* Pt(cyclo[C(CH2)CHCHCHCH]) adsorbed on Si-terminated PtSi(011) (axes b < a < c): rev-vdW-DF2 net Bader charge on the adsorbate -1.54 e, work function change on adsorption (one adsorbate per 1.58 nm²) -0.61 eV, highest harmonic wavenumber of the adsorbate 3133 cm-1
* hydroxylated (101) face of α-cristobalite (SiO2) bearing 4.9 Q³ silanols per nm², etch step (*O)3SnF + HF(g) → (*O)2SnF2···*OH (HF adding across the Sn-O back bond; Sn in place of the reacting Si atom), supercell cross-section 1.63 nm²: HSE06-D3(BJ)//r2SCAN+rVV10 (remark: r2SCAN+rVV10 missed its lab check on barriers) transition-state energy (relative to the separated reactants) -0.21 eV, reverse barrier 0.51 eV
* the gas-phase silylation AlF3 + Si2H6 → Al(SiH3)F2 + SiH3F: ωB97X-D3(BJ) Al-F distance (reacting bond in the first reactant) 1.64 Å, Al-F Mayer bond order (reacting bond in the first reactant) 1.15, Hirshfeld charge on the Al in the first reactant 0.86 e, Si-Si distance (reacting bond in the second reactant) 2.33 Å, Si-Si Mayer bond order (reacting bond in the second reactant) 0.95, Hirshfeld charge on the Si at the reaction site in the second reactant 0.2 e
* wz-GaN:Be,Sn with 8.33% Be and 8.33% Sn as percentages of all cation sites, zero external stress, random alloy modelled by one Ga40Be4Sn4N48 SQS, no domain walls: r2SCAN (remark: the same calculation in r2SCAN+rVV10 missed its lab check) piezoelectric constant d33 2.7 pm/V, piezoelectric constant d31 -1.4 pm/V, piezoelectric constant d15 -2.9 pm/V, piezoelectric constant d33,f of a clamped film (along c) 1.98 pm/V